Computed values

cotunnite hafnium(IV) oxide
functional: hybrid DFT (HSE06)
absorption index k at 589 nm: 0.000

beta-moly disilicide
functional: DFT-PBEsol
remark: doubtful: two programs disagree under PBEsol
absorption index k at 589 nm: 2.600

Si2Ti2V in P4/mbm, tetragonal
functional: DFT (r2SCAN)
remark: doubtful: two programs disagree under PBEsol
absorption index k at 589 nm: 2.885

Ti4NbVSi4 in P4/m
functional: DFT (r2SCAN)
remark: doubtful: two programs disagree under PBEsol
absorption index k at 589 nm: 2.927